DFT results

r²SCAN shifted to the HSE06 gap + SOC run on BiICl2 (C2/m) finished: calculated onset above band gap = 0.08 eV, onset of direct absorption at 10 per μm = 2.72 eV, direct absorption at 589 nm = 0.00 per μm, efficiency of an ideal solar cell 0.5 μm thick by direct absorption = 13.8 %
r²SCAN+rVV10 run on TlCaLaCl6 (P-31c) finished: nearest neighbours (Ca–Cl) = 2.73 Å, nearest neighbours (La–Cl) = 2.79 Å, nearest neighbours (Tl–Cl) = 3.17 Å
r²SCAN+rVV10 run on PbSiH2F8 (C2/m) finished: energy of formation = -2.62 eV per atom
r2SCAN run on Sr2Ag3ZnIn4 (P-4m2) finished: energy of formation = -0.34 eV per atom
r²SCAN+rVV10 run on C2H8AgN2O4Re (P-1) finished: mean Bader charge (Ag) = 0.52 e, mean Bader charge (Re) = 2.91 e, mean Bader charge (C) = 0.34 e, mean Bader charge (O) = -0.95 e, mean Bader charge (N) = -1.12 e, mean Bader charge (H) = 0.24 e
r2SCAN run on YNi2In (Pmma) finished: energy of formation = -0.47 eV per atom
r²SCAN+U+rVV10 run on RbTlCuBr6 (P1) finished: nearest neighbours (Cu–Br) = 2.44 Å, nearest neighbours (Tl–Br) = 2.62 Å, nearest neighbours (Rb–Br) = 3.34 Å
r²SCAN+rVV10 run on Pu(IO3)4 (P42/n) finished: magnetisation = 0.19 T
r2SCAN run on Mn5Sb4 (P-6m2) finished: electrons per atom (filled shells, Mn 3d) = 5.7, band centre from the Fermi level (filled shells, Mn 3d) = -3.09 eV, electrons per atom (filled shells, Sb 5s) = 1.8, band centre from the Fermi level (filled shells, Sb 5s) = -9.82 eV, electrons per atom (filled shells, Sb 5p) = 3.8, band centre from the Fermi level (filled shells, Sb 5p) = -3.42 eV
r2SCAN run on LaYAg2Sn2 (P3m1) finished: colour CIELAB (L*) = 78, colour CIELAB (a*) = 1, colour CIELAB (b*) = 4, colour CIELAB (C*) = 4
r2SCAN run on MoIrZn2 (P4mm) finished: mean Bader basin volume (Mo) = 14.1 Å³, mean Bader basin volume (Ir) = 17.4 Å³, mean Bader basin volume (Zn) = 12.7 Å³
r2SCAN run on La3Tl2Sn5 (Cmmm) finished: electrons per atom (filled shells, Tl 6p) = 1.7, band centre from the Fermi level (filled shells, Tl 6p) = -2.76 eV, electrons per atom (filled shells, Sn 5s) = 1.4, band centre from the Fermi level (filled shells, Sn 5s) = -6.94 eV, electrons per atom (filled shells, Sn 5p) = 2.5, band centre from the Fermi level (filled shells, Sn 5p) = -2.11 eV
r2SCAN run on Ag2O(SeO4) (Pnnm) finished: mean electron mass = 1.90 electron masses
r2SCAN run on Cu2ScS3 (C2/m) finished: volume = 18.5 Å³ per atom
r²SCAN+rVV10 run on CsGaBr3 (P21/c) finished: band centre from the valence band top (filled shells, Br 4p) = -1.91 eV
r2SCAN run on PuRhHg (Cmcm) finished: interband ε2 (3 eV) = 15, interband ε2 (5 eV) = 7.6
r2SCAN run on GaTi2V2S8 (Imm2) finished: electrons per atom (filled shells, Ga 4s) = 1.0, band centre from the Fermi level (filled shells, Ga 4s) = -8.65 eV, electrons per atom (filled shells, Ga 4p) = 1.6, electrons per atom (filled shells, Ti 3d) = 2.6, band centre from the Fermi level (filled shells, Ti 3d) = -3.29 eV, electrons per atom (filled shells, V 3d) = 3.7
r2SCAN run on DyAgGe (P-62m) (remark: metallic, and in good metals electrons carry most of the heat) finished: bulk over shear modulus = 1.62, longitudinal sound speed = 4.27 km/s, transverse sound speed = 2.48 km/s, mean sound speed = 2.76 km/s, Debye temperature = 300 K, minimum lattice thermal conductivity = 0.69 W/(m K)
HSE06 run on GeTa3S6 (P63/mcm) finished: calculated band gap with spin-orbit coupling = 0.00 eV
r2SCAN run on EuPdCuP2 (I-4m2) finished: interband ε2 (3 eV) = 10, interband ε2 (5 eV) = 8.1
r²SCAN+rVV10 run on ordered BiSb0.5As0.5 (R3m) finished: interband ε2 (0.5 eV) = 3.0, interband ε2 (0.75 eV) = 19, interband ε2 (1 eV) = 18, interband ε2 (1.25 eV) = 18, interband ε2 (1.5 eV) = 18, interband ε2 (2 eV) = 28
r2SCAN run on VW6Mo (P4/mmm) finished: permittivity at 633 nm (ε1) = -0.33, permittivity at 633 nm (ε2) = 24
r2SCAN run on AgRhSe2 (P63/mmc) finished: mean Bader basin volume (Ag) = 27.7 Å³, mean Bader basin volume (Rh) = 15.4 Å³, mean Bader basin volume (Se) = 23.1 Å³
r2SCAN run on Hf2ZrPd4Sb4 (Pm) finished: states at the Fermi level per eV per atom of its element (Hf 5d) = 0.29, states at the Fermi level per eV per atom of its element (Zr 4d) = 0.29, states at the Fermi level per eV per atom of its element (Pd 4d) = 0.080, states at the Fermi level per eV per atom of its element (Sb 5s) = 0.008, states at the Fermi level per eV per atom of its element (Sb 5p) = 0.092
r²SCAN+U+rVV10 shifted to the HSE06 gap run on Fe3(PO4)2·8H2O (C2/m) finished: refractive index at 589 nm (at 18° from a) = 1.63, refractive index at 589 nm (along b) = 1.64, refractive index at 589 nm (at 32° from c) = 1.67 [experimental value: refractive index 1.603 (vivianite, at 589 nm)]
r2SCAN run on SrCuTeO6 (P312) finished: net moment = 0.00 μB per atom
HSE06 run on LiMg2HgF8 (Cmmm) finished: calculated band gap = 1.70 eV
r²SCAN+U run on Mg2MnVO6 (P1) finished: electrons per atom (filled shells, Mn 3d) = 4.9, band centre from the valence band top (filled shells, Mn 3d) = -3.93 eV, electrons per atom (filled shells, V 3d) = 2.8, band centre from the valence band top (filled shells, V 3d) = -4.80 eV, electrons per atom (filled shells, O 2p) = 5.1, band centre from the valence band top (filled shells, O 2p) = -3.66 eV
r²SCAN+rVV10 run on La6Sb3AsS2 (C2/m) finished: band centre from the Fermi level (filled shells, S 3p) = -4.38 eV
r²SCAN+rVV10 run on RbAgB2Br8 (R-3) finished: hole mass (in the ab plane) = 2.0 m_e, hole mass (along c) = 9.3 m_e
r²SCAN+rVV10 run on NaYCl4 (P2/c) finished: volume = 26.6 Å³ per atom
r2SCAN run on Ir2B (P63/mmc) finished: states at the Fermi level = 0.60 per eV per atom